Simulation summary

* ordered LaSe₀.₅S₀.₅Te₂, nanosheet: EV93 work function 4.39 eV
* Ni-Au-Cu compound NiAu$_{6}$Cu$_{5}$ (Immm, no. 71), (001) slab, slab thickness = 17.9 Å: DFT-r2SCAN work function 4.91 eV
* Nb2CSTe (P3m1), sheet, 2 layers: HISS (remark: doubtful) work function 5.96 eV
* tungsten cobalt nickel silicide WCoNi$_{2}$Si$_{5}$ (P3m1, no. 156), (11$\bar{2}$0) slab, slab thickness = 3.7 Å: DFT-r2SCAN work function 4.74 eV
* Ca2Cu2Ga (C2/c), (010) surface, 11.1 Å film: DFT-HSE06 work function 3.12 eV
* tantalum niobium vanadium carbide TaNb$_{2}$VC$_{2}$ (P3m1, no. 156), (11$\bar{2}$0) slab, slab thickness = 6.1 Å: rev-vdW-DF2 work function 3.58 eV
* Mg-Pd-In compound Mg$_{3}$Pd$_{2}$In (P4/mmm, no. 123), (110) slab, slab thickness = 4.4 Å: DFT-HSE06 work function 3.90 eV
* Ti-Co-Ni-Zn compound TiCoNiZn (I$\bar{4}$m2, no. 119), (100) slab, slab thickness = 3.8 Å: vdW-DF-C09 work function 3.83 eV
* cobalt monosilicide(100) (P2$_{1}$/c, no. 14), slab thickness = 7.6 Å: DFT-HSE06 work function 4.59 eV [measured: CoSi (P213): work function 4.87 eV (polycrystal)]
* Ni$_{2}$SeTe$_{2}$(001) (P$\bar{1}$, no. 2), slab thickness = 5.0 Å: DFT-PBEsol work function 4.83 eV
* Au-Ag compound AuAg$_{4}$ (I4/m, no. 87), (110) slab, slab thickness = 13.6 Å: DFT-HSE06 (remark: doubtful) work function 4.04 eV
* Zr-Zn compound ZrZn$_{3}$ (P6$_{3}$/mmc, no. 194), (0001) slab, slab thickness = 6.5 Å: DFT (LDA) work function 4.28 eV
* nickel(II) telluride (R3m, no. 160), two-dimensional (2D) nanosheet, 3L: rVV10 work function 4.73 eV
* Sc-Ag-Ga compound Sc$_{2}$AgGa (P4/mmm, no. 123), (110) slab, slab thickness = 11.7 Å: DFT-PBEsol work function 3.79 eV
* palladium tetrafluoride (Cmce, no. 64), two-dimensional (2D) nanosheet, 2L: r2SCAN+D3(BJ) work function 9.59 eV
* yttrium aluminum antimonide Y$_{6}$AlSb$_{2}$ (P$\bar{6}$2m, no. 189), (10$\bar{1}$0) slab, slab thickness = 14.1 Å: DFT-PBEsol work function 3.12 eV
* Co-Ga-Al compound Co$_{5}$Ga$_{4}$Al (P4/mmm, no. 123), (110) slab, slab thickness = 4.0 Å: DFT-HSE06 (remark: doubtful) work function 4.34 eV
* Ir-Rh-Pd compound IrRhPd (P$\bar{3}$m1, no. 164), (10$\bar{1}$0) slab, slab thickness = 7.0 Å: BEEF-vdW work function 5.29 eV
* Rh-Pt-Sn compound RhPt$_{2}$Sn$_{4}$ (R$\bar{3}$m, no. 166), (10$\bar{1}$1) slab, slab thickness = 10.9 Å: DFT-r2SCAN work function 4.36 eV
* tricopper silicide(0001) (P6$_{3}$/mmc, no. 194), slab thickness = 10.2 Å: r2SCAN+D4 work function 4.94 eV
* MoSi2-type Au$_{2}$Al(101), slab thickness = 9.3 Å: DFT-r2SCAN work function 4.60 eV
* Ba2Cu2BiS5 (C2/m), (010) surface, 6.0 Å film: optB88-vdW work function 4.29 eV
* Nb-W-Mo compound Nb$_{2}$W$_{3}$Mo$_{4}$ (P$\bar{3}$m1, no. 164), (11$\bar{2}$0) slab, slab thickness = 4.5 Å: DFT-PBEsol work function 4.45 eV
* La-Y-Ag-Al compound LaYAgAl (P4mm, no. 99), (110) slab, slab thickness = 5.0 Å: DFT (LDA) work function 3.18 eV